We ran PBEsol on r2SCAN+rVV10 geometries on (001)-oriented polar orthorhombic ZrO2 (space group Pca2_1) between short-circuited zirconium-terminated ZrN(111) electrodes (8 cation planes thick, rock-salt ZrN strained to fit the film, abrupt single-domain model, polarization counted from cubic fluorite) (remark: the same calculation in HSE06 missed its lab check; the electrode is strained by up to 6.2%; a band edge is near the Fermi level in r2SCAN+rVV10, so carriers may spill into the film) and found that its Schottky barrier for electrons Φ_Bn (P away from the contact) is 0.55 eV, its n-type SBH (polarization into the interface) is 0.29 eV, its p-type Schottky barrier with polarisation pointing away from the interface is 3.29 eV and its Φ_p (P pointing toward the interface) is 3.56 eV.
When an oxygen divacancy (VO–VO) in α-quartz silica in P3221, #154 (in its lowest form at each charge) is calculated with HSE06 (remark: the supercell may bias an open shell's anisotropy; not checked against measurements), the lowest eigenvalue of the elastic dipole tensor in charge state -1, with the Fermi level at the VBM (positive for lattice expansion) is -6.0 eV, the middle eigenvalue of the elastic dipole tensor, charge state -1, E_F at the valence band maximum (positive for lattice expansion) is -2.0 eV and the elastic dipole tensor, max. principal value (q = -1, E_F at VBM, > 0 for expansion) is 0.1 eV.
We ran optB88-vdW on rev-vdW-DF2 geometries on an ordered monolayer of the carboxylic acid C5H10O2 (R-COOH → RCOO* + ½ H2, R = butyl) on clean Mo(110) (4.09 molecules per nm², 2 per cell) (remark: not checked against measurements; noisy by about 0.05 eV) and found that its surface work function prior to functionalisation is 4.85 eV.
We ran transition-state theory on rev-vdW-DF2//r2SCAN+rVV10 on the reaction Hf(NMe2)4 → C8H23HfN4* + H* (by C-H scission; Hf(NMe2)4 = tetrakis(dimethylamido)hafnium) at a full inhibitor layer of pivalic acid (bound by tBuCOOH → C5H9O2* + ½ H2; 3.4 per nm²) on clean Cu(111) (1.48 nm² cell, gas at 10 Pa) (remark: not checked against measurements; a product has no bond to the surface, and might desorb; the inhibitors move aside, over an unknown barrier; with estimated vibrations) and found that its log k_b (base 10, backward reaction, s⁻¹) at 250 °C is 7.9.
We ran HSE06 on H_i in a-In-Ga-Zn-O (In:Ga:Zn = 2:2:1) (mean over 3 sites with 2 In + 1 Ga around the hydroxyl's O) (remark: a learned potential made the glass; not checked against measurements) and found that its minimum activation energy for a single proton jump to another O, charge state +1 is 0.42 eV.
We ran HSE06 ΔSCF on a Si atom (bonded to 3 Si at 2.35 to 2.39 Å; 0.0 Å from the defect's centre; 0.3 Å into the Si from the Si/SiO2 interface at the channel's upper face) at a Si dangling bond (backed by three Si) (charge -1; 0.3 Å into the Si from the Si/SiO2 interface at the channel's upper face) in a stack of Al-doped HfO2/SiO2 on Si(001) (remark: atoms' shifts narrowly missed their lab check; one small model of the interface; the frozen core made Si's shifts 12% too large in test molecules) and found that its ΔE_B(Si 2p) referenced to the mean E_B inside the Si without the defect is -1.54 eV.
We ran r²SCAN on interstitial H near the interface of nitrided SiO2 on 4H-SiC(11-20) (3.8 Å into the amorphous SiO2 from interface 2, bonded to 1 N at charge +1, bonded to 1 Si at charge -1, Fermi level at the VBM of 4H-SiC, against H2 molecules) (remark: one site in one model; its depth differs with its charge; not checked against measurements) and found that its formation energy of the +1 charge state is -1.15 eV.
We ran HSE06 on polar Pca2₁ HfO2 containing Co on 6.25% of cation sites together with compensating O-site vacancies on 3.12% of O sites (stress-free, one quasi-random Hf30Co2O62 cell) (remark: not checked against measurements) and found that its mean high-frequency relative permittivity is 4.35.
We ran RPBE//rev-vdW-DF2 on CH3C(CH2)N(ads) → CH3C(CH)N(ads) + H(ads) on Al-terminated Al3Ta(110) and found that its E_TS − E_IS, with the adsorbed reactant as initial state is 1.40 eV.
When gaseous Hf(CH3O)(MeCp)2(CH3) (10 Pa in 100 Pa of N2) is calculated with unimolecular rate theory on PBE0-D3(BJ) (remark: the same calculation in ωB97M-V missed its lab check on main-group rates), the log10(total rate constant/s⁻¹) for single-step unimolecular thermal decomposition at 100 °C is -9.0, the log10(total rate constant/s⁻¹) for single-step unimolecular thermal decomposition at 200 °C is -4.5, the log10(total rate constant/s⁻¹) for single-step unimolecular thermal decomposition at 300 °C is -1.6, the log10(total rate constant/s⁻¹) for single-step unimolecular thermal decomposition at 400 °C is 0.5 and the temperature where the summed rate of all one-step unimolecular decomposition channels equals 0.01 s⁻¹ is 285 °C.
When a single gas-phase pair of neutral Br and Ba atoms (lowest electronic state found, classical scattering by the repulsive part of the potential, by centre-of-mass energy) is calculated with scalar-relativistic PBE0 (remark: not checked against measurements), the MTCS at 100 eV is 5.71 Å², the MTCS at 300 eV is 3.44 Å², the MTCS at 1000 eV is 1.84 Å² and the MTCS at 3000 eV is 0.961 Å².
When the gas-phase reaction Al(CH3CH(CH2)CH3)2(N(CH3)2) → Al(CH3CH(CH2)CH3)2 + N(CH3)2 is calculated with a collision-limit estimate on PBE0-D3(BJ) with Lindemann falloff (remark: not checked against measurements), the log10 of the upper limit to the rate constant in s⁻¹ at 300 °C in 100 Pa of N2 is -14.3.
We ran rev-vdW-DF2 on the H2O adsorption complex on clean Ag(111) (coverage 0.87 per nm², intact) (remark: the same calculation in r2SCAN+rVV10 missed its lab check) and found that its E_ad (negative values indicate attraction to the surface) is -0.25 eV.
When gaseous Sr(C5Me5)2 (name: bis(pentamethylcyclopentadienyl)strontium) is calculated with binary-encounter-Bethe (BEB) theory on Hartree-Fock orbitals with an ωB97M-V threshold (remark: not checked against measurements), the peak electron-impact TICS is 52.3 Å² and the incident electron energy at maximum ionization cross section is 71 eV.
When the gas-phase reaction CH2CHOH → CH2CHO + H is calculated with ωB97M(2)//PBE0-D3(BJ) (remark: not checked against measurements), the reaction enthalpy Δ_rH at T = 298 K is 355.5 kJ mol⁻¹.
We ran ωB97M-V//ωB97X-D3(BJ) on gaseous AsO2I (name: iododioxoarsenic) (remark: not checked against measurements; probably a little low, as the bonds to iodine come out too short) and found that its VEA is 1.72 eV and its anion VDE is 3.97 eV.
We ran RPBE//rev-vdW-DF2 on the elementary step Co(CH2CCH2)(CO)3* + * → Co(CH2CCH2)(CO)2* + CO* on Co(0001) and found that its E_TS − E_IS, with the adsorbed reactant as initial state is 0.03 eV.
When the reaction Ru(tmm)(CO)3 → Ru(tmm)(CO)2* + CO (Ru(tmm)(CO)3 = tricarbonyl(trimethylenemethane)ruthenium) at a full inhibitor layer of ethanol (bound by EtOH + OH* → C2H5O* + H2O; 4.1 per nm²) on amorphous TiO2 surface bearing 4.1 OH groups per nm² (1.46 nm² cell) is calculated with r2SCAN+rVV10 (remark: one patch of a glass that a learned potential made), the r‡(Ru–O) for the reacting atoms is 2.66 Å and the r‡(Ru–C) for the reacting atoms is 2.98 Å.
When C at the O position (CO) in monoclinic gallium oxide (charge +1, spin 1/2, on the O site with 3 Ga at a mean 1.87 Å, about Cs symmetry, nucleus: Ga with 3 O at 1.83 to 1.91 Å and 1 C at 1.97 Å, 1.97 Å from the atom with the most spin, mean of 2 alike) is calculated with HSE06 (remark: this charge is never the stable one), the ⁶⁹Ga nuclear quadrupole coupling eQV_zz/h is -33.3 MHz, the η is 0.60, the Voronoi spin population of the atom is 0.016 electrons, the p-orbital spin population in the atom's PAW sphere is 0.005 electrons and the d-orbital spin population in the atom's PAW sphere is 0.009 electrons.
When the band of the antisymmetric Al-O stretch of OH bonded to two Al (mixed with the skeletal bend at Al bonded to six O; bend of OH bonded to two Al; one mode per cell) at the reacting site after the step O-H* + O-HfCl3* → (O)2HfCl2* + HCl (earlier: HfCl4 binds at O-H and loses Cl as HCl) on hydroxylated alpha-Al2O3 (0001) carrying 15.3 × 10¹⁴ bridging OH/cm² (1.4 nm² cell) is calculated with PBEsol (remark: not checked against measurements; the product may have lower forms; less sure, as it couples to atoms that were held), the IR intensity per cell with the field normal to the surface is 5.2 km/mol.
When the gas-phase dissociative electron attachment e⁻ + B(SiMe3)Cl2 → B(SiMe3)Cl + Cl⁻ is calculated with CCSD(T)//ωB97X-D3(BJ) (remark: not checked against measurements), the minimum energy thermochemically required for the reaction at 0 K is 1.55 eV.
We ran r2SCAN ΔSCF on r2SCAN+rVV10 geometries on a Cl atom (bonded to Mo) of intact adsorbed MoOCl4 on bare (110) face of RuAl (coverage 1.00 per nm²) (remark: not checked against measurements; at best metastable, as a reacted form is lower) and found that its initial-state component of the Cl 2p3/2 binding energy shift with respect to Cl bound to Mo in gaseous MoOCl4, vacuum-referenced by adding the adsorbate-free surface's work function is -1.36 eV.
We ran r2SCAN-D4//ωB97X-D3(BJ) on the gas-phase DEA channel (LiCl)2 + e⁻ → LiCl⁻ + LiCl (remark: not checked against measurements) and found that its minimum energy thermochemically required for the reaction at 0 K is 1.52 eV.
When Rh(chd) adsorbed on Rh(211) (chd: 1,3-cyclohexadiene) is calculated with rev-vdW-DF2 (remark: this method missed its lab check), the reaction energy of formation from solid rhodium, gaseous CH4 and gaseous H2 is 4.07 eV.
We ran r²SCAN on Mg and Ti co-doped wurtzite AlN (8.33% and 8.33% of cation sites, respectively) (stress-free, one quasi-random Al40Mg4Ti4N48 cell) and found that its static dielectric constant perpendicular to c at fixed strain is 8.58 and its static dielectric constant parallel to c at constant strain, ε_∥^S is 10.94.
We ran ωB97X-D3(BJ) on gaseous MoO2ClBr⁻ (doublet, anion of: bromochlorodioxomolybdenum) and found that its distance from central Mo to ligand O is 1.698 Å, its Mo-Cl internuclear distance is 2.350 Å, its Mo-Br internuclear distance is 2.498 Å, its angle between the Mo–Br and Mo–Cl bonds is 96 degrees, its smallest Br–Mo–O bond angle is 110 degrees and its max. bond angle Br-Mo-O is 111 degrees.
We ran rev-vdW-DF2 on the reaction CCCCHO* + O* → CCCCO* + OH* on the Ru(10-11) surface and found that its carbon-hydrogen distance in the activated complex (bond being broken) is 1.53 Å, its H-O bond length in the transition state (forming bond) is 1.14 Å, its ν‡ (magnitude of the imaginary frequency, fixed slab) is 1169 cm^-1, its net adsorbate charge at the transition state from Bader analysis is -1.58 e and its zero-point energy contribution to the forward activation barrier is -0.19 eV.
When the etch step *ZrF4 + HF(g) → *ZrF4-F + H (on 1 O) (HF splitting its H-F bond) on fluorinated monoclinic ZrO2(-111), with 18.0 F per nm² (at a site with one Zr that starts bonded to O at 1.97, O at 1.99, O at 2.24, F at 2.02, F at 2.07, F at 2.16 and F at 2.36 Å, 1.33 nm² cell) is calculated with RPBE//r2SCAN+rVV10 (remark: not checked against measurements; the product is barely a minimum; the surface is metastable, as it has a lower form), the ΔE_rxn from isolated reactants to product is 1.29 eV.
We ran rev-vdW-DF2//r2SCAN+rVV10 on the reaction OH* + MeSO3H → O3SMe* + H2O (surface group's replacement) on hydroxylated monoclinic HfO2(-111) with 2.3×10¹⁴ cm⁻² terminal and 2.3×10¹⁴ cm⁻² bridging OH groups (1.31 nm² cell) (remark: not checked against measurements; no saddle was found; the barrier from the intact adsorbed state is unknown) and found that its overall activation energy, largest rise from any state to a later one, with desorption included is 1.15 eV.
We ran RPBE//rev-vdW-DF2 on the reaction SiBr2Cl2* → SiBr2Cl* + Cl* on Si-terminated C49-TiSi2(021) (axes a < c < b) (remark: not checked against measurements) and found that its reaction energy at infinite separation of the adsorbed species is -0.67 eV.
We ran B3LYP-D4/C-PCM on the second intermediate in the aqueous oxidation of the Ge-Si bond of Ge(OH)2F-SiH3 (a cluster model of SiGe) by HO2⁻ (3 further explicit waters, etchant at 1 mol/L, multistep oxidation; at this point: with the bond whole) and found that its Ge-Si bond distance (bond to the leaving group) is 2.460 Å.
When a Ga atom (bonded to 5 O; 2.60 Å from the defect) at interstitial H (charge -1; as a hydroxyl; nearest metals Ga at 2.4 Å, Zn at 2.6 Å, Ga at 2.6 Å, Ga at 2.6 Å and In at 2.9 Å) in non-crystalline In–Ga–Zn oxide with [In]:[Ga]:[Zn] = 2:1:1 is calculated with r²SCAN (remark: not checked against measurements; a learned potential made the glass; the structure isn't a minimum in HSE06; metals trap two of the electrons, and in HSE06 such forms are almost never as stable as charge +1; includes a lasting rearrangement of the glass; without the cell's charged background, about 0.2 eV higher per unit of positive charge; with the core hole its sign may differ), the ΔE_B(Ga 1s, initial state) with respect to the pristine-film Ga average is -0.10 eV and the Ga 1s binding energy shift without final-state effects, relative to the same atom in the absence of the defect is -0.24 eV.